Simulation summary

CdHgSTe in Pmm2; GAM; average volume per atom 32.9 Å^3/atom
FePb in Cmmm; PBEsol; average volume per atom 19.1 Å^3/atom